Calculated properties

Q: What does RPBE give for dicopper tin trisulfide (Cu2SnS3) (Cm, #8) (Imm2-type ordering) (remark: doubtful: it includes the strain energy of another functional's geometry)?
A: The relative energy E_rel (reference: Cc ordering) is -0.619 meV per atom.